First-principles data

Ra₃Ba₅Pb₄ (space group Pm) by r2SCAN+rVV10 -> B0 20 GPa
BaZnSi (space group P6₃/mmc) by r²SCAN -> B0 48 GPa
Pb₆C₂₄ClF₁₁ (space group P1) by r2SCAN+rVV10 -> B0 80 GPa
CsNa2Sb (space group Fm-3m) by r2SCAN+rVV10 -> B0 20 GPa
Tl2CuSbSe3 (space group P213) by r2SCAN+rVV10 -> B0 34 GPa
TiPt₂ (space group Immm) by r²SCAN -> B0 234 GPa
Hf₂(CN₂)N₂ (space group P3̄m1) by r2SCAN+rVV10 -> B0 183 GPa
Mg₂BN₂Cl (space group C2/m) by r²SCAN -> B0 41 GPa